SOGGA run on Sr2CuGe2O7 [P-421m] finished: net spin moment = 0.08 Bohr magnetons per atom
r2SCAN+rVV10 run on MnPt3O8, platinum-site antimony (Sb_Pt) in a sheet, 1/9 substitution finished: calculated largest gap near E_F = 1.017 eV, calculated highest occupied to lowest unoccupied eigenvalue gap = 0.086 eV
GFN1-xTB (tight binding) run on Ti8PbO9 [No. 160], pair in the middle configuration (remark: doubtful: it includes the strain energy of another functional's geometry) finished: binding energy E_b of the defect pair (negative for attraction) = -0.420 eV
DFT-LDA run on LaInOSe2 [P4/nmm], (100) surface, 8.2 Å film (remark: doubtful: it includes the strain energy of another functional's geometry) finished: surface energy γ = 0.60 J/m²
r2SCAN meta-GGA run on CoRuP2 [No. 11], neutral phosphorus-on-ruthenium antisite (P_Ru), 32-atom supercell (remark: doubtful: the result may have an error that comes from the set-up or the analysis) finished: mean outward relaxation of the nearest neighbours around the defect = 0.018 Å
HSEsol run on ordered Mg0.5Hg0.5S [No. 26] finished: calculated minimum direct band gap = 2.093 eV
r2SCAN meta-GGA run on Cd5Hg3Se4Te4 [Pm], As substituting for Te (site 1 of 4), 1 in 8 finished: lattice parameter along the a axis = 7.366 Å, cell length b = 4.410 Å, length of lattice vector c = 15.60 Å, average distance from the dopant site to its 4 nearest neighbors = 2.601 Å, volumetric strain based on volume per atom = -1.601 %
r2SCAN meta-GGA run on Ho2O3 [No. 164] (remark: not the ground state) finished: largest single-site spin moment (m_max) = 3.894 Bohr magnetons